Calculated properties

Task: estimate the ωB97M-V/SMD//B3LYP-D4 with no outer waters result for the aqueous-phase ligand exchange [Cu(C2H3O2)2(H2O)3] + C2H3O2⁻ ⇌ [Cu(C2H3O2)3(H2O)2]⁻ + H2O (ligand, in any protonation state: acetate) (remark: this method missed its lab check; the method's mean absolute error on like measurements is 9.3 log units).
Answer: log K for binding at 25 °C 4.0 and standard Gibbs energy of reaction (Δ_rG°) at 25 °C -23.0 kJ mol⁻¹

Q: What does PBEsol give for an isolated Mn adatom on Cu(110) under 3% biaxial compressive strain (remark: not checked against measurements)?
A: The surface migration energy by the hopping mechanism, easiest direction is 0.173 eV, the activation energy for surface diffusion by hopping, second-lowest-barrier direction is 1.195 eV and the E_exch, barrier for swapping with a top-layer atom is 0.148 eV.

Q: What does HSE06 give for a Hf vacancy adjacent to W incorporated on the Hf sublattice (V_{Hf}–W_{Hf}) in ordered Hf0.5Zr0.5O2 (space group Pc, no. 7) (polar orthorhombic phase, Hf and Zr in alternate (001) planes, charge -3, spin 1/2, about C1 symmetry, nucleus: O with 1 W at 1.82 Å and 1 Zr at 2.13 Å, 1.82 Å from the atom with the most spin)?
A: The oxygen-17 hyperfine interaction tensor eigenvalue closest to zero is 8.26 MHz, the ¹⁷O principal hyperfine coupling constant (middle by magnitude) is 16.2 MHz, the ¹⁷O HFC principal value A_ii (greatest in magnitude) is -26.9 MHz and the core-polarization contribution to the ¹⁷O isotropic hyperfine coupling constant is 6.06 MHz.

Q: What does rev-vdW-DF2 give for CH2 adsorbed on the Si-terminated (011) surface of MnP-type RhSi (axes b < a < c) with 15.2 Si per nm² adsorbed beforehand (supercell area of 1.58 nm²) (remark: an adsorbed state may be short-lived)?
A: The net atoms-in-molecules (AIM) charge of the adsorbate is -1.21 e, the ΔΦ (after minus before adsorption) is -0.15 eV and the highest adsorbate normal-mode frequency (harmonic approximation) is 3008 1/cm.